| compound | system | method | remark | result |
|---|---|---|---|---|
| aqueous cleavage of the Si-O bond of Si(OH)-O at a corner of the cage Si4O6, whose other corners bear H (a cluster model of SiO2) by OH⁻ | 3 extra explicit H2O, [etchant] = 1 M, associative pathway | LC-ωPBE-D3(BJ)/SMD//B3LYP-D4 | this method missed its lab check | activation free energy at 25 °C (largest rise from the reactants or any earlier minimum) 63.3 kJ mol⁻¹; log10 of the Eyring rate constant per bond (s⁻¹) at 25 °C and 1 M etchant 1.7 |
| HF2⁻-induced splitting of Si(CH3)(NH2)2-NHSiH3 (SiCN model cluster) at its Si–N bond under aqueous conditions | 1 M etchant, 3 more waters treated explicitly, associative channel, distinct from the lowest-lying path found | ωB97M-V/C-PCM//B3LYP-D4 | this method missed its lab check; ωB97M-V's Si-N barriers are far below those from measured etch rates | activation free energy at 25 °C (largest rise from the reactants or any earlier minimum) 79.8 kJ mol⁻¹ |
| the aqueous cleavage of the B-O bond of B(OH)F-OSi(OH)3 (a cluster model of borosilicate glass) by HF | 3 further explicit waters, etchant at 1 mol/L, associative path | PBE0-D3(BJ)/SMD//B3LYP-D4 | this method missed its lab check | Gibbs free energy barrier at 25 °C (largest rise from the reactants or any preceding minimum, including off-path minima) 50.6 kJ mol⁻¹; log10 of the Eyring rate constant per bond (s⁻¹) at 25 °C and 1 M etchant 3.9 |
| SiF3-N(SiH3)2 + NH4⁺/HF2⁻ reaction in water (Si–N cleavage, silicon nitride cluster model) | microsolvated by 3 additional H2O, c(preassociated etchant) = 1 mol/L, competing associative path, not the lowest path found | ωB97M-V/SMD//B3LYP-D4 | this method missed its lab check; rough, as a constrained structure stands in for a saddle; ωB97M-V's Si-N barriers are far below those from measured etch rates | activation free energy at 25 °C (largest rise from the reactants or any earlier minimum) 32.1 kJ mol⁻¹ |
| the aqueous cleavage of the P-O bond of PO(OH)2-OSi(OH)3 (a cluster model of phosphosilicate glass) by HF with H3O⁺ | 3 further explicit waters, etchant at 1 mol/L, its parts already together, associative path | ωB97M-V/SMD//B3LYP-D4 | this method missed its lab check | activation free energy at 25 °C (largest rise from the reactants or any earlier minimum) 93.6 kJ mol⁻¹; log10 k (Eyring, per bond, k in s⁻¹, 25 °C, 1 M preassociated etchant) -3.6 |
| the aqueous oxidation of the Si-Si bond of Si(OH)3-SiH3 (a cluster model of silicon) by HO2⁻ | 4 further explicit waters, etchant at 1 mol/L, multistep oxidation | LC-ωPBE-D3(BJ)/SMD//B3LYP-D4 | this method missed its lab check | activation free energy at 25 °C (largest rise from the reactants or any earlier minimum) 69.8 kJ mol⁻¹; log10 of the Eyring rate constant per bond (s⁻¹) at 25 °C and 1 M etchant 0.6 |
| Si-O scission by HF with HOAc (aqueous, SiO2 modeled as the cluster Si(OH)3-OSi(OH)3) | 1 M pre-complexed etchant, +3 explicit H2O, associative route | ωB97M-V/SMD//B3LYP-D4 | this method missed its lab check | activation free energy at 25 °C (largest rise from the reactants or any earlier minimum) 48.8 kJ mol⁻¹; log10 k (Eyring, per bond, k in s⁻¹, 25 °C, 1 M preassociated etchant) 4.2 |
| Nb-N bond-breaking reaction in wet etching of an oxidized niobium nitride surface (modeled as the cluster NbO(OH)2-NHNbO(OH)2) by aqueous HCl | 3 extra explicit H2O, [preassociated etchant] = 1 M, via initial coordination of the entering group to the metal | PBE0-D3(BJ)/SMD//B3LYP-D4 | this method missed its lab check; rough, as its top isn't a saddle; the metal has fewer neighbors than in many solids, so may react far more easily than its film; the metal may hold too few waters; ωB97M-V's barriers on metals are below measured ones; forms with a further bridge, which can be much lower, were left out | activation free energy at 25 °C (largest rise from the reactants or any earlier minimum) 24.8 kJ mol⁻¹; log10 k (Eyring, per bond, k in s⁻¹, 25 °C, 1 M preassociated etchant) 8.5 |
| NH2O⁻-induced splitting of SiF3-OSiH3 (SiO2 model cluster) at its Si–O bond under aqueous conditions | 3 extra explicit H2O, [etchant] = 1 M, associative pathway | PBE0-D3(BJ)/SMD//B3LYP-D4 | this method missed its lab check | activation free energy at 25 °C (largest rise from the reactants or any earlier minimum) 55.3 kJ mol⁻¹; log10 of the Eyring rate constant per bond (s⁻¹) at 25 °C and 1 M etchant 3.1 |
| F⁻ attack on the germanium model cluster GeH2F-GeH3 with Ge–Ge bond rupture in aqueous solution | 1 M etchant, 3 more waters treated explicitly, associative channel, distinct from the lowest-lying path found | r2SCAN-D4/SMD//B3LYP-D4 | this method missed its lab check; rough, as a constrained structure stands in for a saddle; ωB97M-V's barriers for Ge and SiGe are far above those from measured etch rates | activation free energy at 25 °C (largest rise from the reactants or any earlier minimum) 124.8 kJ mol⁻¹ |
| the aqueous cleavage of the Si-O bond of Si(OH)3-OPO(OH)2 (a cluster model of phosphosilicate glass) by HF | 3 further explicit waters, etchant at 1 mol/L, an alternative to the lowest path found, associative path | PBE0-D3(BJ)/SMD//B3LYP-D4 | this method missed its lab check | activation free energy at 25 °C (largest rise from the reactants or any earlier minimum) 46.7 kJ mol⁻¹ |
| reaction of the F⁻ anion with Si(OH)2F–OSi(OH)3 (model compound for SiO2) that cleaves the Si–O linkage in water | 3 extra explicit H2O, [etchant] = 1 M, associative pathway | r2SCAN-D4/SMD//B3LYP-D4 | this method missed its lab check | activation free energy at 25 °C (largest rise from the reactants or any earlier minimum) 61.0 kJ mol⁻¹; log10 of the Eyring rate constant per bond (s⁻¹) at 25 °C and 1 M etchant 2.1 |
| Si nitride Si-N bond cleavage by HF + H3O⁺ (Si(NHSiH3)3-NH2 cluster, water as solvent) | 1 M pre-complexed etchant, +3 explicit H2O, associative route | ωB97M-V/C-PCM//B3LYP-D4 | this method missed its lab check; ωB97M-V's Si-N barriers are far below those from measured etch rates | activation free energy at 25 °C (largest rise from the reactants or any earlier minimum) 34.2 kJ mol⁻¹; log10 k (Eyring, per bond, k in s⁻¹, 25 °C, 1 M preassociated etchant) 6.8 |
| HF-promoted Si–N hydrolysis of the silicon nitride model cluster Si(OH)3-N(SiH3)2 in water | 3 extra explicit H2O, [etchant] = 1 M, associative pathway | ωB97M-V/C-PCM//B3LYP-D4 | this method missed its lab check; ωB97M-V's Si-N barriers are far below those from measured etch rates | activation free energy at 25 °C (largest rise from the reactants or any earlier minimum) 80.2 kJ mol⁻¹; log10 of the Eyring rate constant per bond (s⁻¹) at 25 °C and 1 M etchant -1.3 |
| the aqueous cleavage of the In-O bond of In(OH)2(H2O)-OIn(OH)2(H2O) (a cluster model of In2O3) by HF with H3O⁺ | 3 further explicit waters, etchant at 1 mol/L, its parts already together, a path on which the metal first binds the new group | ωB97M-V/SMD//B3LYP-D4 | this method missed its lab check; the metal has fewer neighbors than in many solids, so may react far more easily than its film; the metal may hold too few waters; ωB97M-V's barriers on metals are below measured ones; forms with a further bridge, which can be much lower, were left out | activation free energy at 25 °C (largest rise from the reactants or any earlier minimum) 64.6 kJ mol⁻¹; log10 k (Eyring, per bond, k in s⁻¹, 25 °C, 1 M preassociated etchant) 1.5 |
| the aqueous cleavage of the Si-N bond of Si(OPO(OH)2)(OH)2-NHSiH3 (a cluster model of nitride in phosphoric acid) by F⁻ | 3 further explicit waters, etchant at 1 mol/L, associative path | PBE0-D3(BJ)/SMD//B3LYP-D4 | this method missed its lab check; ωB97M-V's Si-N barriers are far below those from measured etch rates | activation free energy at 25 °C (largest rise from the reactants or any earlier minimum) 36.3 kJ mol⁻¹; log10 of the Eyring rate constant per bond (s⁻¹) at 25 °C and 1 M etchant 6.4 |
| the aqueous cleavage of the Si-O bond of Si(OH)3-OSi(OH)3 (a cluster model of SiO2) by water (helped by NH4⁺) | 3 further explicit waters, etchant at 1 mol/L, an alternative to the lowest path found, associative path | LC-ωPBE-D3(BJ)/SMD//B3LYP-D4 | this method missed its lab check | activation free energy at 25 °C (largest rise from the reactants or any earlier minimum) 90.9 kJ mol⁻¹ |
| the aqueous cleavage of the Si-O bond of Si(OH)3-OSO2OH (a cluster model of SiO2 in sulfuric acid) by OH⁻ | 3 further explicit waters, etchant at 1 mol/L, associative path | LC-ωPBE-D3(BJ)/SMD//B3LYP-D4 | this method missed its lab check | activation free energy at 25 °C (largest rise from the reactants or any earlier minimum) 39.6 kJ mol⁻¹; log10 of the Eyring rate constant per bond (s⁻¹) at 25 °C and 1 M etchant 5.9 |
| the aqueous cleavage of the Si-Si bond of Si(SiH3)2(OH)-SiH3 (a cluster model of silicon) by water | 4 further explicit waters, in pure water, associative path | ωB97M-V/SMD//B3LYP-D4 | this method missed its lab check | activation free energy at 25 °C (largest rise from the reactants or any earlier minimum) 102.1 kJ mol⁻¹; per-bond log10 TST rate (rate in s⁻¹) in water alone at T = 25 °C -5.1 |
| aqueous cleavage of the Si-O bond of Si(OH)2-O in the ring Si(OH)2O(SiH2O)2 (a cluster model of strained SiO2) by water (helped by H3PO4) | 3 extra explicit H2O, [etchant] = 1 M, associative pathway | LC-ωPBE-D3(BJ)/SMD//B3LYP-D4 | this method missed its lab check | activation free energy at 25 °C (largest rise from the reactants or any earlier minimum) 77.9 kJ mol⁻¹; log10 of the Eyring rate constant per bond (s⁻¹) at 25 °C and 1 M etchant -0.9 |
| F⁻-induced Si–C bond scission in SiF3–CH3 (low-k SiCOH cluster model) in aqueous solution | 1 further explicit water, etchant at 1 mol/L, associative path | r2SCAN-D4/SMD//B3LYP-D4 | this method missed its lab check; with so few waters the separated reactants lie too high, so the etchant seems too reactive | activation free energy at 25 °C (largest rise from the reactants or any earlier minimum) 115.3 kJ mol⁻¹; log10 of the Eyring rate constant per bond (s⁻¹) at 25 °C and 1 M etchant -7.4 |
| reaction of the F⁻ anion with Ge(OH)3–OGeH3 (model compound for GeO2) that cleaves the Ge–O linkage in water | 3 extra explicit H2O, [etchant] = 1 M, associative pathway | ωB97M-V/SMD//B3LYP-D4 | this method missed its lab check | activation free energy at 25 °C (largest rise from the reactants or any earlier minimum) 73.2 kJ mol⁻¹; log10 of the Eyring rate constant per bond (s⁻¹) at 25 °C and 1 M etchant 0.0; log k_2 (Eyring, per bond, k_2 in M⁻¹ s⁻¹, 25 °C, infinite dilution) 0.0 |
| Ge-Si bond oxidation in an aqueous medium with HO2⁻ as the oxidant (SiGe represented by a Ge(GeH3)(SiH3)(OH)-SiH3 cluster) | extra explicit H2O: 3, etchant: 1 mol/L, reaction type: multistep oxidation | LC-ωPBE-D3(BJ)/SMD//B3LYP-D4 | this method missed its lab check; ωB97M-V's barriers for Ge and SiGe are far above those from measured etch rates | activation free energy at 25 °C (largest rise from the reactants or any earlier minimum) 75.1 kJ mol⁻¹; log10 of the Eyring rate constant per bond (s⁻¹) at 25 °C and 1 M etchant -0.4 |
| the aqueous cleavage of the Ge-H bond of Ge(GeH3)2(OH)-H (a cluster model of germanium) by HF2⁻ | 3 further explicit waters, etchant at 1 mol/L, an alternative to the lowest path found, direct path with no adduct | ωB97M-V/SMD//B3LYP-D4 | this method missed its lab check; ωB97M-V's barriers for Ge and SiGe are far above those from measured etch rates | activation free energy at 25 °C (largest rise from the reactants or any earlier minimum) 120.6 kJ mol⁻¹ |
| the aqueous oxidation of the Ge-Ge bond of GeF3-GeH3 (a cluster model of germanium) by peracetic acid | 3 further explicit waters, etchant at 1 mol/L, an alternative to the lowest path found, multistep oxidation | PBE0-D3(BJ)/SMD//B3LYP-D4 | this method missed its lab check; ωB97M-V's barriers for Ge and SiGe are far above those from measured etch rates | activation free energy at 25 °C (largest rise from the reactants or any earlier minimum) 71.9 kJ mol⁻¹ |
| the aqueous cleavage of the Zr-O bond of Zr(OH)3-OSi(OH)3 (a cluster model of a silicate of Zr) by acid hydrolysis with H3O⁺ | 3 further explicit waters, etchant at 1 mol/L, hydrolysis | ωB97M-V/SMD//B3LYP-D4 | this method missed its lab check; the metal has fewer neighbors than in many solids, so may react far more easily than its film; the metal may hold too few waters; ωB97M-V's barriers on metals are below measured ones; forms with a further bridge, which can be much lower, were left out | activation free energy at 25 °C (largest rise from the reactants or any earlier minimum) 63.7 kJ mol⁻¹; log10 of the Eyring rate constant per bond (s⁻¹) at 25 °C and 1 M etchant 1.6 |
| aqueous Hf–O cleavage reaction between NH2OH (reacting at its O site) and Hf(OH)3-OHf(OH)3 (a molecular model of HfO2) | 3 additional explicit waters, etchant concentration 1 mol/L, via initial coordination of the entering group to the metal | ωB97M-V/SMD//B3LYP-D4 | this method missed its lab check; the metal has fewer neighbors than in many solids, so may react far more easily than its film; the metal may hold too few waters; ωB97M-V's barriers on metals are below measured ones; forms with a further bridge, which can be much lower, were left out | Gibbs free energy barrier at 25 °C (largest rise from the reactants or any preceding minimum, including off-path minima) 77.7 kJ mol⁻¹; log10 of the Eyring rate constant per bond (s⁻¹) at 25 °C and 1 M etchant -0.8 |
| H3O⁺-promoted hydrolysis of the Ge–O bond of the SiGe oxide model cluster Ge(OH)3-OSiH3 in water | 3 extra explicit H2O, [etchant] = 1 M, associative pathway | LC-ωPBE-D3(BJ)/SMD//B3LYP-D4 | this method missed its lab check; probably too high, as the hydronium must stay beside the bond | activation free energy at 25 °C (largest rise from the reactants or any earlier minimum) 65.0 kJ mol⁻¹; log10 of the Eyring rate constant per bond (s⁻¹) at 25 °C and 1 M etchant 1.4 |
| aqueous wet-etch step in which water breaks the Si-Cl bond of the post-halogen-etch silicon model cluster Si(SiH3)3-Cl | 3 additional explicit water molecules, pure water, associative mechanism | DLPNO-CCSD(T)/CBS//B3LYP-D4 plus ωB97M-V/SMD solvation | this method missed its lab check | activation free energy at 25 °C (largest rise from the reactants or any earlier minimum) 39.2 kJ mol⁻¹; per-bond log10 TST rate (rate in s⁻¹) in water alone at T = 25 °C 5.9 |
| breaking of the Si-N bond by OH⁻(aq) in SiN_x modeled as the cluster Si(NHSiH3)2F-NHSiH3 | 3 extra explicit H2O, [etchant] = 1 M, associative pathway | LC-ωPBE-D3(BJ)/SMD//B3LYP-D4 | this method missed its lab check; ωB97M-V's Si-N barriers are far below those from measured etch rates | activation free energy at 25 °C (largest rise from the reactants or any earlier minimum) 59.2 kJ mol⁻¹; log10 of the Eyring rate constant per bond (s⁻¹) at 25 °C and 1 M etchant 2.4 |
| aqueous YF2(H2O)-OY(OH)2(H2O) + H2O2 reaction (Y–O cleaved, etchant O–O bond preserved, Y2O3 cluster model) | 3 additional explicit waters, etchant concentration 1 mol/L, via initial coordination of the entering group to the metal | PBE0-D3(BJ)/SMD//B3LYP-D4 | this method missed its lab check; the metal has fewer neighbors than in many solids, so may react far more easily than its film; the metal may hold too few waters; ωB97M-V's barriers on metals are below measured ones; forms with a further bridge, which can be much lower, were left out | activation free energy at 25 °C (largest rise from the reactants or any earlier minimum) 30.5 kJ mol⁻¹; log10 of the Eyring rate constant per bond (s⁻¹) at 25 °C and 1 M etchant 7.4 |
| HF2⁻-induced splitting of Ga(OH)2(H2O)-NHGa(OH)2(H2O) (GaN model cluster) at its Ga–N bond under aqueous conditions | explicit solvation by 3 extra H2O, etchant conc. 1 M, alternate mechanism to the lowest found, via initial addition of the new ligand to the metal | PBE0-D3(BJ)/SMD//B3LYP-D4 | this method missed its lab check; the metal has fewer neighbors than in many solids, so may react far more easily than its film; the metal may hold too few waters; ωB97M-V's barriers on metals are below measured ones; forms with a further bridge, which can be much lower, were left out | activation free energy at 25 °C (largest rise from the reactants or any earlier minimum) 58.1 kJ mol⁻¹ |